Computed values

- α-cristobalite SiO2(101) with 4.9 single silanols per nm², etch step (*O)SiF2(CH3) + HCl(g) → *OH + SiClF2(CH3)(g) (HCl breaking the last Si-O back bond), 1.63 nm² cell: RPBE//r²SCAN+rVV10 (remark: r2SCAN+rVV10 missed its lab check on barriers) activation energy from the adsorbed state 1.35 eV, transition-state energy relative to the separated reactants 1.33 eV, reverse barrier height measured from the adsorbed product state 1.10 eV, overall reaction barrier, taken as the greatest climb from any state to a later one on the energy profile including desorption 1.35 eV